Q: What does SevenNet-l3i5 (machine-learned potential) give for neutral V_{F} in CsHgBiF6 (#149) (vs. pure elements, 27 atoms/cell)?
A: The formation energy is 2.9 eV.

Q: What does r²SCAN give for the (11-20) surface of MgCuP (P63mc) (7.9 Å film)?
A: The surface energy is 0.9 J/m2.

Q: What does r²SCAN give for Zr6PtPd(1 0 0) (#139) (slab thickness = 11.7 Å)?
A: The density of states within about 0.2 eV of the Fermi level is 0.898 states/eV per atom.

Q: What does r²SCAN give for a (100)-oriented slab of VW (ca. 8 Å thick, outermost vanadium exchanged for tantalum)?
A: The work function is 4.1 eV.

Task: estimate the r²SCAN+D3(BJ) result for B20 PtAl.
Answer: density of states within about 0.4 eV of the Fermi level 0.182 states/eV per atom

Task: estimate the HSE result for tantalum diarsenide(0 1 0) (#12) (slab thickness = 5.1 Å).
Answer: calculated band gap 0.0 eV

Q: What does GGA-PBEsol give for P_{C} in a sheet of Nb2CSe2 (substituted fraction x = 1/9)?
A: The density of states within about 0.4 eV of the Fermi level is 0.243 states/eV per atom.

Task: estimate the rev-vdW-DF2 result for ordered Sn0.75Ge0.25Se (#36).
Answer: formation energy -0.4 eV/atom

Task: estimate the GGA-PBEsol result for CrIr(1 0 1) (#123) (slab thickness = 4.3 Å) (remark: doubtful: the cells may be in different spin or electronic states, so their differences needn't come from the stated change).
Answer: mean distance to the nearest neighbour 2.404 Å, distance between the film's outermost nuclei 2.027 Å and shortest distance between two atoms 2.365 Å

Q: What does r²SCAN+D4 give for neutral V_{B} (next to 1 As, 2 P and 1 Sb) in B4PAs2Sb (#8) (vs. pure elements, 48 atoms/cell)?
A: The formation energy is 2.5 eV.

Task: estimate the HSE result for a neutral Pt-on-Au antisite in Sr2Pt3AuSi4 (P-4m2) (40-atom cell, from the pure elements) (remark: doubtful: it includes the strain energy of another functional's geometry).
Answer: formation energy -1.4 eV

Task: estimate the r²SCAN result for neutral Sb_{i} in ordered Ga0.375Al0.625Sb (#160) (vs. pure elements, 48 atoms/cell).
Answer: formation energy 3.4 eV